* Hg1 Se2 [Fm-3m, No. 225], cell parameters taken from ZnSe2: OFR2 density of states within about 0.2 eV of the Fermi level 0.668 states/eV per atom, mean Fermi velocity 7.215 10⁵ m/s
* Co5 Si3 U1 [P4/mmm, No. 123], (001)-plane biaxial strain: +2.25%, cell clamped out of plane: r²SCAN (remark: doubtful) density of states within about 0.2 eV of the Fermi level 0.486 states/eV per atom, spin polarisation near the Fermi level -4.77 %, largest spin moment on one atom 2.277 μB, energy relative to the unstrained cell 15.05 meV/atom, mean in-plane stress, positive in tension 7.995 GPa